DFT results

With r2SCAN meta-GGA, we obtain for Mg2Pt5B in #107 a superconducting temperature at other mu star (0.10) of 0.00 K and a superconducting temperature at other mu star (0.16) of 0.00 K.